| compound | symmetry | case | method | relative change in the (11-20) interplanar spacing [%] |
|---|---|---|---|---|
| Hf2Mo2C3 | R3m | +3% isotropic strain within the (11-20) plane | PBE | -1.944 |
| α-germanium monotelluride | - | +0.8% isotropic strain within the (11-20) plane | PBEsol | -0.358 |
| zirconium mononitride | P63/mmc | -0.5% isotropic strain within the (11-20) plane | r2SCAN | 0.274 |
| Hf3TaNb2C6 | P-3m1 | +2.4% isotropic strain within the (11-20) plane | PBE | -1.173 |
| ordered BaZr0.5Ti0.5S3 | P-3m1 | -3.6% isotropic strain within the (11-20) plane | PBEsol | 2.403 |
| Ba3SrTa2O9 | P-3m1 | +2% biaxial strain in the (11-20) plane | PBEsol | -1.306 |
| PdNiSi | P-62m | -1% isotropic strain within the (11-20) plane | PBE | 1.140 |
| InGaO3 | R32 | -1.5% isotropic strain within the (11-20) plane | PBE | 1.306 |